First-principles data

* MnCu4Sn [F-43m]: r2SCAN shear modulus 63 GPa, modulus of elasticity in tension 163 GPa
* Ag2SiS3 [P21/c]: r2SCAN+rVV10 shear modulus 15 GPa, modulus of elasticity in tension 40 GPa